Computed values

At the PBEsol ΔSCF on r²SCAN+rVV10 geometries level, a surface Mg atom (bonded to 5 O, and to F of the adsorbate; level with the adsorbate-free surface's top heavy atom; one of 4 alike) beside intact adsorbed SiF4 on bare (100) face of MgO (surface concentration Γ = 0.71 nm⁻²) (remark: its lab check passed, but had no case like this) shows a core-level Mg 2p3/2 binding-energy shift (relative to the substrate's own line) of 0.95 eV.